Simulation summary

Q: What does r2SCAN+rVV10 give for Sr6PtN in C2/m?
A: The field gradient Vzz (N) is -0.38 ×10²¹ V/m², the field gradient's asymmetry (N) is 0.12, the quadrupole coupling size (N) is 0.186 MHz and the highest NQR line (N) is 0.146 MHz.

Task: estimate the r²SCAN result for YCoGeH in P4/nmm (remark: The state that began with all its spins parallel has lost its moments, and lies 8.0 meV per spin above this order in r2SCAN, which is far less than parallel spins do in the model. So its spins don't follow the model, and none of these values can be relied on).
Answer: Neel temperature 174 K, mean field temperature 431 K, Curie Weiss temperature -1040 K and fastest magnon speed 88 km/s

Q: What does r2SCAN with spin–orbit coupling give for electrons in Zn5SeS4 in P3m1?
A: The Seebeck coefficient at 600 K (doping 1e+18 per cm³) is -367 μV/K, the Seebeck coefficient at 600 K (doping 1e+19 per cm³) is -180 μV/K and the Seebeck coefficient at 600 K (doping 1e+20 per cm³) is -60 μV/K.

Task: estimate the r2SCAN with spin–orbit coupling result for C5H8Cl3MnNO in P21/c.
Answer: magnetic anisotropy constant 0.025 MJ/m³ and magnetic anisotropy energy 0.035 meV per magnetic atom